Simulation summary

harmonic transition-state theory on rev-vdW-DF2 gives C–O bond scission in cyclo[C(CH3)CH(O)CHCHCH]* giving (MeCp)* + O* on Ir(100) (remark: this method missed its lab check on barriers) a log10(k_f/s⁻¹) at 200 °C of 7.4, a log10(k_f/s⁻¹) at 300 °C of 8.4, a log10(k_f/s⁻¹) at 400 °C of 9.1 and a log10 of the reverse reaction rate per site in s⁻¹ at unit coverages and 300 °C of 0.4.